First-principles data

Crystal, Space group, Case, Method, Work function [eV], observed
L10 CrPt(201) slab, No. 123, -, r2SCAN, 4.49, -
V3SiC(150) slab, No. 63, -, r2SCAN, 4.27, -
Ca3Pd2(0001) slab, No. 148, -, PBEsol, 2.79, -
Zr2Se2S(131) slab, No. 12, -, r2SCAN, 3.85, -
BaPd3Cu2, P6/mmm, (30-31) surface, r2SCAN+rVV10, 3.70, -
Mg4PdGa(332) slab, No. 97, -, r2SCAN, 3.85, -
Fe5Ga(131) slab, No. 65, -, r2SCAN, 4.74, -
antiperovskite Y3InC(110) slab, -, -, r2SCAN, 2.27, -
YMoN2(101) slab, No. 12, -, r2SCAN, 2.30, -
Nd3CuGe3(20-1) slab, No. 12, -, r2SCAN, 2.46, -
RaSc2O2(103) slab, No. 139, -, r2SCAN+rVV10, 2.68, -
Sm3Au3Bi4(110) slab, No. 220, -, r2SCAN+rVV10, 4.25, -
Ca2Pd2Pt2P3(112) slab, No. 119, -, r2SCAN, 4.34, -
ThWGe2, Pnma, (011) surface, r2SCAN+rVV10, 3.31, -
Pd2Si, P-62m, (10-10) surface, PBEsol, 4.80, Pd2Si (P-62m): work function 5.1 eV
Ta2Te(001) slab, No. 129, -, rev-vdW-DF2, 4.03, -
Ba7Ir6O19, C2/m, (001) surface, r2SCAN, 2.60, -
Y2Zr2N3(201) slab, No. 12, -, r2SCAN, 3.17, -
LaCu2Sn2(111) slab, No. 129, -, r2SCAN, 3.87, -
Zr3AsTe3, P21/m, (100) surface, r2SCAN, 4.40, -
Fe2Al, C2/m, (22-1) surface, r2SCAN, 4.59, -
Ag2Au5(010) slab, No. 15, -, r2SCAN, 4.94, -
MgAgSb(110) slab, No. 216, -, r2SCAN, 4.16, -
Hf2Si, I4/mcm, (103) surface, r2SCAN, 3.78, -
Sr5Tl3, I4/mcm, (001) surface, r2SCAN+rVV10, 2.99, -
Zr2Mn3Ir(10-17) slab, No. 166, -, r2SCAN, 3.78, -
FeNi8(211) slab, No. 139, -, r2SCAN, 4.41, -
Ta2Cr3Si, Cmcm, "(100) surface, no spin", r2SCAN, 4.08, -
La2Pd4Al3, Cmce, (130) surface, PBEsol, 3.49, -
HfTiAs(001) slab, No. 139, -, r2SCAN, 2.94, -
MgCu2Ge2, I4/mmm, (103) surface, r2SCAN, 4.65, -
C49-TiSi2(130) slab, -, -, r2SCAN+rVV10, 4.40, TiSi2 (Fddd): work function 3.95 eV